an O vacancy near the interface of the (001) face of monoclinic ZrO₂ on amorphous SiO₂ (m-ZrO₂, 3.5 Å from interface 2, 3×Zr coordination) was studied in DFT-r2SCAN (remark: one site in one model; the defect moves or rebonds away from this site; a nearby site is lower; a lower state of another sort isn't counted; the same calculation in HSE06 missed its lab check), where its trap level Et(+2/+1) above EV of monoclinic ZrO₂ equals 3.27 eV.